First-principles data

triclinic In2SiS5 (space group P1, #1) | PBEsol | atomic volume 26.9 A^3/atom